DFT results

[r2SCAN on PBEsol geometries] tetragonal Os₂Al₃ in I4/mmm, randomly distributed substitutional Al on Os sites, 6.0 per 100 lattice sites, or 15% of the Os sites: approx. Al share of PDOS(EF) = 17 %, approx. Os share of PDOS(EF) = 83 %
[r2SCAN on PBEsol geometries] amorphous Rh20Si80, melt-quenched (remark: a learned potential made the glass): estimated proportion of the projected density of states (PDOS) at EF due to Rh = 50 %, estimated proportion of the projected density of states (PDOS) at EF due to Si = 50 %
[r2SCAN on PBEsol geometries] a-W₈₀P₂₀, melt-quenched (remark: a learned potential made the glass): estimated proportion of the projected density of states (PDOS) at EF due to W = 98 %, estimated proportion of the projected density of states (PDOS) at EF due to P = 2 %
[r2SCAN on PBEsol geometries] amorphous RhSi, melt-quenched (remark: not fully relaxed; a learned potential made the glass): estimated proportion of the projected density of states (PDOS) at EF due to Rh = 86 %, estimated proportion of the projected density of states (PDOS) at EF due to Si = 14 %
[r2SCAN on PBEsol geometries] AuAl2 in Fm-3m, randomly placed Al vacancies, 5.8 per 100 lattice sites, or 9% of the Al sites: approx. Al share of PDOS(EF) = 37 %, approx. Au share of PDOS(EF) = 63 %
[r2SCAN on PBEsol geometries] cubic NiSi₂ in Fm-3m, atomic site-swapping disorder, long-range order parameter 0.74, where 1 is ordered and 0 random: approx. Ni share of PDOS(EF) = 67 %, approx. Si share of PDOS(EF) = 33 %
[r2SCAN on PBEsol geometries] monoclinic CuAl in C2/m, randomly distributed Al vacancies, 12.0 per 100 lattice sites, or 24% of the Al sites (remark: the lattice partly rebuilt itself on relaxing; a cell changed shape, which a film might not allow; not fully relaxed): approx. Al share of PDOS(EF) = 21 %, approx. Cu share of PDOS(EF) = 79 %
[r2SCAN on PBEsol geometries] cubic TiC in Fm-3m, randomly distributed substitutional Cl on C sites, 2.9 per 100 lattice sites, or 6% of the C sites: approx. Ti share of PDOS(EF) = 80 %, approx. C share of PDOS(EF) = 19 %, approx. Cl share of PDOS(EF) = 1 %